r2SCAN predicts that Sc6AlSi2 (space group Immm) has an average partial charge on scandium by Bader partitioning of 1.12 e, an average partial charge on aluminum by Bader partitioning of -2.37 e and an average partial charge on silicon by Bader partitioning of -2.16 e.